First-principles data

When Sb on the S site (next to 2 Pt and 1 Ta) in monoclinic Pt₃TaS₂Se₆ [Pm, monoclinic] (1/6 substitution) is calculated with PBE+D3(BJ), the a is 8.173 Å, the b-axis lattice constant is 3.639 Å, the cell parameter along the c axis is 8.280 Å, the average bond length at the dopant site (3 nearest neighbors) is 2.734 Å and the relative change in mean atomic volume is 0.220 %.

We ran r²SCAN+D3(BJ) on a (0 0 1)-oriented orthorhombic AgAu₄ surface [Immm, orthorhombic] (film thickness 14.7 Å) and found that its DOS within ~0.2 eV of EF is 0.268 states/eV per atom.

We ran DFT-PBE on a (112̄0)-oriented trigonal MoSi₃C₄ surface [P3m1, trigonal] (film thickness 4.7 Å) and found that its surface energy per unit area is 2.24 J/m^2.

We ran DFT-PBE on the (11-20) surface of ferroelectric LiNbO3 [R3c] (7.8 Å film) and found that its ⟨dNN⟩ is 1.879 Å, its film thickness (nucleus to nucleus) is 8.164 Å and its shortest interatomic distance is 1.770 Å.